Simulation summary

InPbIO6 [P312, no. 149] by PBEsol → ΘD (elastic) 314.1 K
Na2Ni2TeO6 [C2/m, no. 12] by PBE+U → maximum local spin moment 1.770 μ_B
Ni2In-type MnFeGe [P63/mmc] by PBEsol → cell volume per atom 12 Å³/atom
K3Cl2Br [P-3m1, no. 164] by PBEsol+D3 → heat of formation -2.2 eV atom⁻¹
α-titanium aluminum carbide 312 by r2SCAN+D3(BJ) → N(E) within ~0.4 eV of EF 0.293 states/eV per atom
B2Al5As4P3 [R3m, no. 160] by PET-OMat-S (machine-learned potential) (remark: without LO-TO splitting) → ω_max(Γ) 697 1/cm
lanthanum iron silicide (LaFeSi3) [I4mm, no. 107], -1.5% uniaxial strain along [110] by PBEsol+DMFT → largest screened d-shell local moment in the paramagnetic phase 0.178 μ_B, max. d-shell μ_inst 1.649 μ_B, mass enhancement factor 1.199
zirconium palladium silicide (ZrPdSi) [P-62m, no. 189] by WC (remark: doubtful: it includes the strain energy of another functional's geometry) → heat of formation -1.0 eV atom⁻¹